Within PBEsol on HSE06 geometries, a H–H defect pair (H(i)–H(i)) in m-ZrO2 (charge -1, spin 1/2, about C1 symmetry, nucleus: Zr with 7 O at 2.06 to 2.28 Å, 3.32 Å from the atom with the most spin) (remark: hardly checked against measurements for such a metal; this charge is never the stable one; much of the isotropic part may be the PAW potential's error; the isotropic part is numerically unsure by about 3 MHz; the orbital term is left out, and may be large; the isotropic part lacks core polarization) is found to have a ⁹¹Zr Fermi contact term A_iso of 6.82 MHz. Within PBEsol on HSE06 geometries, a zirconium–oxygen divacancy (V(Zr)–V(O)) in ordered Hf0.5Zr0.5O2 [No. 7] (polar orthorhombic phase, Hf and Zr in alternate (001) planes, charge -3, spin 1/2, on the O site with 1 Hf and 2 Zr at a mean 2.11 Å, about C1 symmetry, nucleus: Zr with 6 O at 2.00 to 2.28 Å, with the most spin) (remark: the isotropic part is numerically unsure by about 3 MHz; the isotropic part lacks core polarization) is found to have a ⁹¹Zr Fermi contact term A_iso of -77.4 MHz. Within DD-PBE0 on HSE06 geometries, a Si vacancy (V(Si)) in zircon (ZrSiO4) (charge -1, spin 1/2, about C1 symmetry, nucleus: Zr with 8 O at 2.10 to 2.28 Å, 3.1 Å from the atom with the most spin) (remark: the state is in doubt; the isotropic part is numerically unsure by about 3 MHz; the isotropic part lacks core polarization) is found to have a ⁹¹Zr Fermi contact term A_iso of 3.39 MHz.